DFT results

* cubic PuAl3: PBEsol+SOC (remark: not the ground state) calculated E_g 0.00 eV
* O (oxygen) [Cmcm]: HLE17 absorption edge at α = 10 μm⁻¹ 1.623 eV, power reflection coefficient at 589 nm 38.90 %, 589 nm refractive index 3.639, optical constant k at λ = 589 nm 1.518, 193 nm refractive index 3.251, optical constant k at λ = 193 nm 2.578 [lab value: O2 (solid): refractive index = 1.25 (4 K)]
* La3B2C2N2 [C2/m]: r²SCAN a 13.03 Å, b-axis lattice constant 3.806 Å, unit-cell edge length c 6.680 Å, volumetric mass density 5.690 g/cc, avg. NN distance r_NN 1.802 Å, β (conventional cell) 120.2 deg
* Y2Zn2In [P4/mbm]: PET-OMat-S (machine-learned potential) Hill shear modulus 39.70 GPa, aggregate Young's modulus Y (VRH) 98.26 GPa, second-order elastic constant C11 113.8 GPa, second-order elastic constant C12 37.15 GPa, second-order elastic constant C13 41.36 GPa, second-order elastic constant C33 95.51 GPa